| formula | case | functional | remark | removal energy at the easiest site found, with any ligands taken from the surface [eV] |
|---|---|---|---|---|
| originally pristine α-quartz SiO$_{2}$(0001) siloxane surface that has adsorbed 7.0 HCl per square nanometer | removal of one surface atom as H2O(g), A = 1.44 nm² per surface cell | HSE06//r2SCAN+rVV10 | not checked against measurements; a rebuilt layer, which a real surface needn't reach; an upper bound | 0.71 |
| initially bare 4H-SiC(11-20), after adsorbing 29.8 F per nm² | removal of one surface atom as SiF4(g), 1.07 nm² cell | r2SCAN+rVV10 | not checked against measurements; a rebuilt layer, which a real surface needn't reach; an upper bound | -0.26 |
| initially bare Si(100), with buckled dimers (p(2×2)), after adsorbing 8.5 I per nm² | removal of one surface atom as SiI4(g), 1.18 nm² cell | rev-vdW-DF2//r2SCAN+rVV10 | not checked against measurements; a rebuilt layer, which a real surface needn't reach; an upper bound | 1.35 |
| GaN(10-10) (one NH$_{2}$ per top Ga, one H per top N) after HF adsorption of 8.1 nm⁻² | removal of one surface atom as GaF3(g), A = 0.99 nm² per surface cell | rev-vdW-DF2//r2SCAN+rVV10 | not checked against measurements; an upper bound | 4.08 |
| O-modified Ir(111) (0.25 ML O in fcc threefold hollows, 2×2) with 15.7 F per nm² adsorbed | removal of one surface atom as IrF3(g), A = 1.02 nm² per surface cell | r2SCAN+rVV10 | not checked against measurements; a rebuilt layer, which a real surface needn't reach; an upper bound | 4.19 |
| I/W(110) with 7.1 I atoms nm⁻² adsorbed on the originally clean surface | removal of one surface atom as WI4(g), A = 0.85 nm² per surface cell | r2SCAN+rVV10 | not checked against measurements; an upper bound | 9.76 |
| initially bare wurtzite ZnO(10-10), after replacing 1.5 O per nm² by 2 Br each | removal of one surface atom as ZnBr2(g), 1.34 nm² cell | RPBE//r2SCAN+rVV10 | not checked against measurements; a rebuilt layer, which a real surface needn't reach; an upper bound | 1.49 |
| hydroxylated, reconstructed tetragonal SrTiO$_{3}$(001) with a SrO termination, twofold Sr-bridging OH and lattice OH, after adsorbing 6.6 HCl per nm² | removal of one surface atom as H2O(g), A = 1.21 nm² per surface cell | HSE06//r2SCAN+rVV10 | not checked against measurements; a rebuilt layer, which a real surface needn't reach; an upper bound | 0.91 |